Calculated properties

Formula & System & Method & Remark & Result \\
\hline
gas-phase reaction PCl2(NEtMe) → PCl2 + NEtMe & - & r2SCAN-D4//PBE0-D3(BJ) & not checked against measurements & bond dissociation enthalpy, ΔH_298 272.2 kJ/mol \\
polar orthorhombic (Pca21) ZrO2 with Ge on 6.25% of the cation sites & lattice-matched to the polar phase's (111) plane under -1% biaxial strain, own minimum-energy orientation, cation disorder from a single Zr30Ge2O64 SQS & r2SCAN+rVV10 & - & volume per cation site 33.44 Å³; σ_∥ (mean in-plane stress, tensile positive) -4.0 GPa \\